* Ta2AsP (Imm2), 3 + 3 superlattice: r2SCAN formation energy per atom -0.8 eV per atom
* ScCoBC (#25), superlattice, 1/1 stacking: rVV10 (remark: doubtful: it includes the strain energy of another functional's geometry) formation energy per atom -0.3 eV per atom
* SrCu3Si (#129): r2SCAN+SOC (remark: doubtful: it includes the strain energy of another functional's geometry) formation energy per atom -0.2 eV per atom
* TmPtSb (F-43m): PBEsol formation energy per atom -1.0 eV per atom
* AgAuCu4 (#38), superlattice, 1/1 stacking: LDA (remark: doubtful: it includes the strain energy of another functional's geometry) formation energy per atom 0.0 eV per atom
* Sc2InS (#194): SevenNet-l3i5 (machine-learned potential) formation energy per atom -1.2 eV per atom
* Cr2TiSe4 (C2/m): PET-OMat-S (machine-learned potential) formation energy per atom -0.7 eV per atom
* Cu3Ni3C2 (#155), superlattice, 1/1 stacking: r2SCAN formation energy per atom 0.3 eV per atom
* Pt2Cu3Ag3 (#166), superlattice, 1/1 stacking: PET-OMat-S (machine-learned potential) formation energy per atom 0.0 eV per atom
* InBiTeSe (#156), superlattice, 3/3 stacking: PBEsol formation energy per atom -0.3 eV per atom
* PbSnSe2, sheet: rVV10 formation energy per atom -0.3 eV per atom
* Cr3Sn (#223): r2SCAN+rVV10 formation energy per atom 0.4 eV per atom